DFT results

monoclinic calcium vanadium nitride (Ca2VN3) (C2/c), (001) surface, 17.2 Å film
functional: PBE
conduction band minimum below the vacuum level: 3.0 eV

hexagonal tantalum tungsten nitride (Ta3WN4) (P-6m2), Mo_Ta (site 2 of 2), 1 in 12
functional: r²SCAN
substitution energy E_sub: 1.8 eV

ullmannite-type PdSbS (P213), (001) surface, 9.4 Å film
functional: PET-OMat-S (machine-learned potential)
surface energy: 0.4 J/m²

Li2SrHfGe2 (P-62m), neutral Sr vacancy, 36-atom cell, from the pure elements
functional: r²SCAN
remark: doubtful: it includes the strain energy of another functional's geometry
formation energy: 2.4 eV

layered alpha-AlLiO2, (11-20) surface, 4.2 Å film
functional: PBE
conduction band minimum below the vacuum level: 2.8 eV

monoclinic InAlGaP2As (Cm)
functional: PBEsol
estimated Vickers hardness (empirical correlation): 5.951 GPa
polycrystalline longitudinal sound velocity: 5.445 km s⁻¹
aggregate shear-wave velocity VS: 3.045 km s⁻¹
θD from the mean sound velocity: 356.5 K

orthorhombic tungsten molybdenum silicide (W2MoSi6) (Fmmm), Ga_Si (next to 1 Mo, 5 Si and 4 W), 1 in 18
functional: PBE
remark: doubtful
electronic DOS in a window of about ±0.4 eV centered on the Fermi energy: 0.168 states/eV per atom

TiW2TaSi4 (Pmm2)
functional: PBE
electronic DOS in a window of about ±0.4 eV centered on the Fermi energy: 0.476 states/eV per atom

scheelite-type ReAgO4, (001) surface, 11.3 Å film
functional: BLYP
remark: doubtful: it includes the strain energy of another functional's geometry
surface energy: 0.0 J/m²

monoclinic Na4SeS5 (Cm)
functional: vdW-DF-cx
excess enthalpy over a mechanical mixture of Cmc21 Na2S3 and Cmc21 Na2Se3: -1.508 meV per atom

rhombohedral beryllium cobalt gallium germanide (Be2Co4GaGe) (R-3m), (11-20) surface, 5.8 Å film
functional: PET-OMat-S (machine-learned potential)
surface energy: 1.9 J/m²

monoclinic niobium molybdenum selenide (NbMoSe4) (Cm), neutral Nb_Mo, 36-atom cell
functional: GFN1-xTB (tight binding)
electronic DOS in a window of about ±0.4 eV centered on the Fermi energy: 0.743 states/eV per atom

HfZrNbN3 (C2)
functional: PBE
lattice constant a: 5.522 angstrom
length of lattice vector b: 9.649 angstrom
unit cell dimension c: 3.195 angstrom

rhombohedral zirconium titanium nitride (ZrTiN2) (R-3m), (10-10) surface, 5.4 Å film
functional: PBEsol
surface energy: 2.9 J/m²

trigonal Hf5TaCN5 (P3m1), neutral C_i, 36-atom cell
functional: PBEsol
electronic DOS in a window of about ±0.4 eV centered on the Fermi energy: 0.264 states/eV per atom

WMoS2Se2 (Pm)
functional: r²SCAN+D3(BJ)
ΔHf: -0.8 eV atom⁻¹